Compound, Space group, System, Method, Remark, Segregation energy per Au atom from the bulk to the relaxed fracture surface (negative for an embrittler) [eV], Relative change in relaxed W_sep vs. the pure crystal [%]
aluminium, No. 225, "cleavage fracture on a (111) plane decorated with Au_Al substitutional defects, gold sheet concentration 3.63/nm², equivalent to 1 in every 4 primitive planar cells, neutral supercell, split at an interlayer distance of 2.30 Å", RPBE on rescaled r²SCAN geometries, the same calculation in r2SCAN missed its lab check, -0.27, -10.0